formula  space group  case  functional  remark  result
the reaction Al(CH3CH(CH2)CH3)3Cl* + Cu* → Al(CH3CH(CH2)CH3)2Cl* + Cu(CH3CH(CH2)CH3)* on Al-terminated θ-CuAl2(001)  -  -  harmonic transition-state theory on RPBE//rev-vdW-DF2  the saddle is only one stage's, and another may be higher; DFT didn't follow the whole path; the saddle is mainly another motion than the bond's breaking  log10 of the backward rate constant in site⁻¹ s⁻¹ at 300 °C and unit coverages 4.7
decomposition of surface-bound SiCl2F to SiClF* and Cl* on Ru/Si-terminated CsCl-type RuSi (110)  -  -  optB88-vdW//rev-vdW-DF2  the same calculation in rev-vdW-DF2 missed its lab check; the saddle is mainly another motion than the bond's breaking  energy barrier for the surface reaction from the adsorbed initial state 0.90 eV
Ba-substituted polar orthorhombic ZrO2 with Ba on 3.12% of cation sites and 1.56% of the O sites vacant to compensate it  -  one Zr31BaO63 quasi-random supercell as a single-domain (111) film, equibiaxial strain of -1%, Voigt axes set with 1 on the long axis and 3 on the polarization vector counted from the fluorite structure  DFT (r2SCAN)  not checked against measurements  elastic tensor component C11 363 GPa; elastic tensor component C22 355 GPa; elastic tensor component C33 357 GPa; elastic tensor component C23 118 GPa; elastic tensor component C13 109 GPa; elastic tensor component C12 138 GPa
zinc-blende gallium arsenide  -  substitutional Ca impurity at the Ga site (Ca_Ga), charge state -1, free-carrier scattering neglected  PBEsol (partly with r²SCAN force constants) + T-matrix and Boltzmann transport  the same calculation in r2SCAN missed its lab check on dopants that give free carriers; the defect's scattering is probably a little low; from a small supercell, whose images affect the defect strongly  lattice thermal conductivity κL (300 K, 1e17 defects/cm³) 35.8 W/(m·K); lattice thermal conductivity at 300 K for a defect concentration of 1 × 10¹⁸ cm⁻³ 34.5 W/(m·K); κL at 300 K with 1 × 10¹⁹ defects/cm³ 28.7 W/(m·K); lattice contribution to the thermal conductivity at 300 K with 1 × 10²⁰ defects per cm³ 17.0 W/(m·K); phonon heat conductivity for 1 × 10²¹ defects per cubic centimeter at 300 K 7.04 W/(m·K)
coherent epitaxial Hf film on V(100)  -  -  DFT-PBEsol  the same calculation in r2SCAN+rVV10 missed its lab check on wetting  layer 1 addition energy per atom, relative to the equilibrium bulk metal (negative: wets) -0.33 eV; formation energy per atom of monolayer 2 relative to the unstrained bulk metal 0.30 eV; formation energy per atom of monolayer 3 relative to the unstrained bulk metal -0.03 eV; change in surface free energy from the first ML at 0 K, with the metal chemical potential set to the bulk metal -0.60 J/m2; per-atom atomization energy of the first adsorbed monolayer, to free atoms and the bare substrate 7.39 eV; first-monolayer subsurface energy relative to the surface overlayer, per atom (negative if burial is favoured) 1.12 eV
reaction MoCp(CO)2(NO)(g) + 4 HCOOH(g) → Mo(s) + 11 CO(g) + 13/2 H2(g) + 1/2 N2(g)  -  -  optB88-vdW//rev-vdW-DF2  this method missed its lab check, putting depositions too far uphill  electronic reaction energy ΔEr 10.68 eV; Gibbs reaction energy at 200 °C, all gases at 1 bar each 0.09 eV; Gibbs reaction energy at 300 °C, all gases at 1 bar each -1.73 eV; Gibbs reaction energy at 400 °C, all gases at 1 bar each -3.55 eV
3-atom Ag cluster on bare Ta-terminated θ-TaN(0001)  -  best structure from the search, no reaction with the substrate  RPBE  the same calculation in r2SCAN+rVV10 missed its lab check  −E_form per atom of the adsorbed cluster, relative to isolated adatoms (positive = stable) -0.04 eV; detachment energy of one atom to an isolated adatom -0.06 eV; energy per atom relative to the bulk metal -0.53 eV; energy released per atom on forming the adsorbed cluster from free gas-phase atoms (positive if exothermic) 2.55 eV
clean Ru(0001) surface  -  reaction [C2H5O]* + Ru(chd)(CO)3 → [C2H5O]Ru(chd)(CO)2* + CO (Ru(chd)(CO)3 = tricarbonyl(1,3-cyclohexadiene)ruthenium) at a full inhibitor layer of ethanol (bound by EtOH → C2H5O* + ½ H2; 5.7 per nm²), simulation cell cross-section 1.57 nm²  r²SCAN+rVV10  not checked against measurements; a spectator ligand has slipped on or left its metal  reaction energy with the products still adsorbed, referenced to the separated reactants -0.85 eV; reaction energy including product desorption, relative to the separated reactants 0.83 eV
cation-deficient wurtzite Al0.83Sc0.17N with 2.08% of cation sites vacant to compensate O on 6.25% of anion sites  -  fully relaxed Al39Sc8N45O3 supercell, one special quasi-random structure  DFT-PBEsol  -  ε11^S (static, ⊥ c) 8.92; κ33 (static, fixed strain) 12.87
bare TiN(100) slab  -  reaction AlMe3 → C3H8Al* + H* (by C-H scission, with the H going to the surface's N; AlMe3 = trimethylaluminium), simulation cell cross-section 1.16 nm²  r²SCAN+rVV10  -  dTS(H–N) of the bond formed in the reaction 1.17 angstrom; dTS(C–H) of the bond cleaved in the reaction 1.71 angstrom; minimum possible magnitude of the transition state's imaginary frequency 562 cm-1
clean Co(0001) surface  -  bis(cyclopentadienyl)cobalt adsorbed on a full inhibitor layer of aniline (bound by aniline → C6H6N* + ½ H2; 2.0 per nm²), less one molecule per cell,, at a gas pressure of 10 Pa, in a 1.47 nm² simulation cell  transition-state theory on r²SCAN+rVV10  not checked against measurements; with estimated vibrations  common logarithm of the fraction of sites occupied by the intact molecule at equilibrium at 250 °C, disregarding reactions -3.5
adlayer of AlF on Al-terminated γ-TiAl(110)  -  cell cross-section 1.37 nm^2  optB88-vdW//rev-vdW-DF2  not checked against measurements; lies above a mixture of thinner and denser layers in rev-vdW-DF2  ΔE_ads per adsorbate (mean, 6.6 nm^-2, negative = exothermic) -1.95 eV
lone Rh adatom on a suspended 1H-MoS2 sheet, one layer thick, strained 6% in biaxial tension, with two nearest S vacancies on opposite surfaces  -  -  r²SCAN+rVV10  not checked against measurements; assumes that the spin changes freely; leaving the opening costs more  penetration barrier through the sheet from the landing site 0.39 eV
Mo self-diffusion along the coincidence interface of Mo(110) with TiN(001)  -  surface cell ratio 12:10, misorientation 26.2°, ε1 = -1.9% and ε2 = -4.1% in TiN  DFT (r2SCAN)  this method missed its lab check; an idealized interface  Em(V_Mo) along [-111] 1.27 eV; Em(V_Mo) along [1-12] 1.68 eV; Mo self-interstitial Em ∥ [-111] 1.10 eV; Mo self-interstitial Em ∥ [1-12] 1.10 eV
AlN(10-10) with one OH on each surface Al atom and one H on each surface N atom  -  surface O atom (bonded to H and Al, and to Hf of the adsorbate; donating an H bond to O; level with the adsorbate-free surface's top heavy atom) beside the adsorbed product of the step O-H* + HfCl4 → O-HfCl3* + HCl, surface concentration Γ = 1.08 nm⁻²  r²SCAN on r²SCAN+rVV10 geometries  the surface is metastable, as it has a lower form; the product may have lower forms  ground-state q_Bader(O) -1.49 e; Bader charge on O in the core-hole state, including the charge of the hole -0.90 e
amorphous Ga-Zn mixed oxide with a molar Ga-to-Zn ratio of 1:2  -  O atom (bonded to 3 Ga; 4.00 Å from the defect) at interstitial H (charge +1; as a hydroxyl; nearest metals Ga at 2.4 Å, Zn at 2.4 Å, Zn at 2.4 Å, Zn at 2.7 Å and Zn at 2.9 Å)  DFT (r2SCAN)  such values missed their lab check; a learned potential made the glass; includes a lasting rearrangement of the glass  ¹⁷O quadrupolar coupling constant C_Q 5.62 MHz; EFG asymmetry parameter η 0.49
monoclinic hafnium oxide  -  Ni interstitial (Ni_i), charge -1, spin 1/2, about C1 symmetry, nucleus: Hf with 7 O at 2.10 to 2.29 Å and 1 Ni at 2.61 Å, 2.61 Å from the atom with the most spin  PBEsol on HSE06 geometries  this charge is never the stable one  Voronoi atomic spin population ρ 0.062 electrons
coherent epitaxial Cu film on Al(111)  -  θ = 3 ML  r²SCAN+rVV10  -  work function 4.46 eV; shortest bond from the contact layer to a substrate Al atom 2.54 angstrom; unsigned Hirshfeld spin moment per atom in the outermost layer 0.00 μB; first moment of the top layer's d-projected DOS relative to EF -2.26 eV
Si(100)-(2×1) with the dangling bond of every dimer atom saturated by one Cl  -  surface Si atom (bonded to Cl and 2 Si, and to S of the adsorbate; 1.9 Å below the adsorbate-free surface's top heavy atom) beside reacted SO2 (inserted into a surface Si-Si bond), surface concentration Γ = 0.85 nm⁻²  r²SCAN ΔSCF on r²SCAN+rVV10 geometries  its lab check passed, but had no case like this; other products may be lower  Si 2p3/2 core-level binding energy (CLBE, from the surface's pre-adsorption vacuum level, aligned to one measured peak) 105.94 eV; ΔBE(Si 2p3/2) vs. the substrate peak 1.02 eV; Si 2p3/2 initial-state shift vs. the substrate line 0.76 eV; ΔBE_final(Si 2p3/2) vs. substrate peak 0.26 eV
gas-phase dissociative ionization e⁻ + Co(CO)(NO)(SMe2) → Co(CO)(SMe2)⁺ + NO + 2 e⁻  -  -  ωB97M-V//ωB97X-D3(BJ)  not checked against measurements; spin-contaminated  0 K thermochemical limit for the reaction 7.33 eV
interstitial H near the interface of amorphous HfO2 on amorphous InGa3Zn2O8  -  3.4 Å into the amorphous HfO2 from interface 2, bonded to 1 O at charge +1, bonded to 2 Hf at charge -1  hybrid DFT (HSE06)  one site in one model; one charge is only metastable; this method missed its lab check  (+1/0) charge transition level above the a-InGa3Zn2O8 VBM 5.27 eV; conduction band minimum of amorphous InGa3Zn2O8 minus the (+1/0) charge transition level -2.41 eV; (+1/0) charge transition level above the a-HfO2 VBM 5.19 eV; conduction band minimum of amorphous HfO2 minus the (+1/0) charge transition level 0.37 eV; (+1/-1) charge transition level above the a-InGa3Zn2O8 VBM 3.65 eV; conduction band minimum of amorphous InGa3Zn2O8 minus the (+1/-1) charge transition level -0.79 eV
fluorinated α-Al2O3(0001) with 10.2×10¹⁴ F/cm²  -  reaction Al* + 3 F* + HI(g) → Al vacancy + AlF2I(g) + HF(g) at a top Al atom (originally bonded to 3 F and 3 O), reconstructed surface, 1.37 nm² cell  RPBE//r²SCAN+rVV10  r2SCAN+rVV10 missed its lab check on which materials etch; the starting site has a lower form; the surface has many rebuilt forms, and lower ones may exist  overall reaction energy per removed atom 3.12 eV
AuAl2  Fm-3m  O migration by the interstitial mechanism  RPBE on rescaled r²SCAN geometries  not checked against measurements  migration barrier for 3D diffusion without ZPE correction 0.19 eV; 3D diffusion barrier with r2SCAN zero-point correction 0.17 eV
hafnium nitride  Fm-3m  migration of the Ta interstitial  RPBE on r²SCAN geometries  not checked against measurements  Em (3D) 1.61 eV; transition-state solution energy of Ta, highest saddle, vs. elemental bulk Ta 12.71 eV
cation-codoped polar orthorhombic ZrO2 containing Ga (3.12% of cation sites) and Ta (3.12% of cation sites)  -  fully relaxed Zr30GaTaO64 supercell, one special quasi-random structure  r²SCAN+rVV10  -  mean Born dynamical charge of Ga 3.69 e; mean Born dynamical charge of Zr 5.37 e; mean Born dynamical charge of Ta 6.33 e; mean Born dynamical charge of O -2.67 e
amorphous multicomponent oxide with In, Ga and Zn cations in a mole ratio of 2:1:1  -  O atom (bonded to 2 Ga and 2 Zn; to 1 Ga and 3 Zn without the defect; 2.69 Å from the defect) at an O vacancy holding two H (charge 0; as two H on metals; the missing O was bonded to 2 Ga and 1 Zn; nearest metals Ga at 1.9 Å, Zn at 1.9 Å, Ga at 2.2 Å, Ga at 2.8 Å and In at 3.6 Å)  HSE06 on r²SCAN geometries  such values missed their lab check; a learned potential made the glass; includes a lasting rearrangement of the glass; the sign means little, as η is near 1  ¹⁷O quadrupolar coupling constant C_Q -2.41 MHz
the gas-phase dissociative electron attachment e⁻ + GeH3(OMe) → GeH2(OMe)⁻ + H  -  -  B2GP-PLYP-D3(BJ)//ωB97X-D3(BJ)  not checked against measurements  0 K thermochemical limit for the reaction 1.71 eV
SiIN(C(CH3)(NCH(CH3)2))(CH(CH3)2)* dissociation to SiI* + iPr-MeAMD* over the nickel-terminated (100) facet of δ-Ni2Si (lattice constants b < a < c)  -  iPr-amd: N,N'-diisopropylacetamidinate  r²SCAN+rVV10//rev-vdW-DF2  the same calculation in rev-vdW-DF2 missed its lab check; the surface itself rearranges; the barrier may be too low, as DFT didn't follow the whole path  energy barrier for the surface reaction from the adsorbed initial state 0.86 eV
the gas-phase abstraction Ru(cymene)(chd) + H → Ru(cyclo[C(C(CH3)2)CHCHC(CH3)CHCH])(chd) + H2  -  chd: 1,3-cyclohexadiene, cymene: p-cymene  PW6B95-D3(BJ)//ωB97X-D3(BJ)  the same calculation in ωB97M-V missed its lab check on activation energies  Δ‡H at 298 K (doublet PES, referenced to separated reactants) 6.5 kJ mol⁻¹
H* + Mo(OH)Cl4* → H2O* + MoCl4* on Si-terminated Mo3Si(110)  -  -  optB88-vdW//rev-vdW-DF2  the same calculation in rev-vdW-DF2 missed its lab check; only an estimate, as no saddle converged; further bonds break past the saddle  E_act vs. separately adsorbed reactants 1.25 eV
dissociative attachment process e + CH3CHF2 → H⁻ + CH3CF2 in the gas phase  -  parent molecule: 1,1-difluoroethane  B2GP-PLYP-D3(BJ)//ωB97X-D3(BJ)  not checked against measurements  0 K thermochemical limit for the reaction 3.67 eV
gas-phase reaction As(OMe)3 → As(OMe)2 + OMe  -  -  a collision-limit estimate on CCSD(T)//PBE0-D3(BJ)  not checked against measurements  common logarithm of an upper bound on the high-pressure-limit rate constant in s⁻¹ at 200 °C -17.3; common logarithm of an upper bound on the high-pressure-limit rate constant in s⁻¹ at 300 °C -10.9; common logarithm of an upper bound on the high-pressure-limit rate constant in s⁻¹ at 400 °C -6.5